Computed values

crystal, space group, theory, volume [Å^3/atom]
orthorhombic TiVSi2, "Pmm2, No. 25", DFT (PBE), 14.1
orthorhombic Ba2BiNbO6, "Pmm2, No. 25", SevenNet-0 (machine-learned potential), 18.3